According to HSE06, CuPdV$_{2}$ (P4/mmm, tetragonal) (in the V$_{2}$NiCu lattice) has a computed band gap E$_{g}$ of 0.00 eV.
According to PBEsol, InSb$_{3}$P$_{2}$As$_{2}$ (Cm, monoclinic) (remark: without LO-TO splitting) has a highest Γ-point phonon frequency of 312 cm^-1.
At the PBEsol level, WC-type molybdenum phosphide ((0001) in-plane biaxial strain of +0.5%) shows an electronic DOS in a window of about ±0.2 eV centered on the Fermi energy of 0.400 states/eV per atom, a mean magnitude of the group velocity on the Fermi surface of 6.112 10⁵ m/s, a Drude plasma energy ħω_p averaged over directions of 5.497 eV, a basal-plane Drude plasma energy ħω_p of 5.220 eV, an ω$_{p}$ ∥ c of 6.011 eV and a ⟨ρλ⟩ (orientational average) of 11.06 10⁻¹⁶ Ω m².
At the r²SCAN+D3(BJ)-ATM level, GaZn$_{2}$CsSe$_{4}$ (I222, orthorhombic) shows an E$_{form}$ of -0.79 eV/atom.
According to PBEsol, CaIn$_{2}$O$_{4}$ (calcium indate) (Cmcm, orthorhombic) has a volume per atom of 12.6 Å^3/atom.
At the LDA level, Zn$_{3}$AgIr$_{2}$ (Cmmm, orthorhombic) shows an electronic DOS in a window of about ±0.2 eV centered on the Fermi energy of 0.206 states/eV per atom.
At the r2SCAN level, BiScO$_{4}$ (P2/c, monoclinic) shows a ρ of 6.972 g cm⁻³, a ⟨d$_{NN}$⟩ of 2.078 Å, an a of 4.904 Å, a b of 5.803 Å, a lattice parameter c of 5.324 Å and a conventional unit-cell parameter β of 91.30 °.
According to PBEsol, BaNi3Zn2 (P6/mmm) has a volume per atom of 15.7 Å^3/atom.
According to PBEsol, VAu$_{3}$Te$_{4}$ (P$\bar{4}$3m, cubic) has a harmonic mean of the directional hole effective masses of 0.269 m_0, a polycrystalline shear modulus in the Voigt-Reuss-Hill approximation of 14.05 GPa, an E$_{Hill}$ of 36.21 GPa, an elastic stiffness c11 of 48.20 GPa and an elastic stiffness c12 of 18.71 GPa.
According to PBEsol, pyrochlore lutetium titanate (+1% [001] uniaxial strain) has a lowest zone-centre optic mode frequency (negative when imaginary) of -39.95 cm^-1, an average ε$_{∞}$ of 6.095, a directionally averaged long-wavelength refractive index of 2.469 and a birefringence (n$_{e}$ − n$_{o}$) of 0.011.
At the r2SCAN level, AlYLaMg (F$\bar{4}$3m, cubic) shows a volume per atom of 27.0 Å^3/atom.
According to PBEsol, PdTiZr$_{2}$Si$_{4}$ (Pm, monoclinic) has a lowest zone-centre optic mode frequency (negative when imaginary) of 82.18 cm^-1.